First-principles data

According to GLLB-SC, ordered Sc0.75Al0.25N [I4/mmm, No. 139] (+1% (001) biaxial strain, out-of-plane dimension fixed) has a computed band gap Eg of 1.84 eV.

According to r2SCANh, NaMgAs [R-3m, No. 166] has a computed band gap Eg of 2.11 eV.

At the GLLB-SC level, arsenopyrite-type FeAsTe shows a computed band gap Eg of 1.32 eV.

At the DSH level, In2SSe2 [Cc] shows a computed band gap Eg of 2.42 eV.

At the hybrid DFT (HSE06) level, K2NbSbO6 [Fm-3m, No. 225] shows a computed band gap Eg of 3.98 eV.

At the hybrid DFT (HSE06) level, Al3P2As [P-4m2, No. 115] shows a computed band gap Eg of 2.03 eV.

According to hybrid DFT (HSE06), Ca7MgSeSTe6 [Pm, No. 6] has a computed band gap Eg of 3.07 eV.

At the revTPSS level, ordered Ge0.5Si4.5C [Pmm2, No. 25] (under uniaxial strain of +2.4% in the [100] direction, other dimensions fixed) shows a computed band gap Eg of 0.00 eV.